formula & symmetry & system & theory & theoretical band-gap energy [eV] & expt. \\
\hline
pyrochlore Bi2Sn2O7 & Fd-3m & +2% uniaxial strain along [110], other dimensions held & HSE06 hybrid DFT & 3.8 & unstrained Bi2Sn2O7 (phase not stated): optical gap = 2.75 eV (Tauc plot, hydrothermal powder, UV-vis diffuse reflectance) \\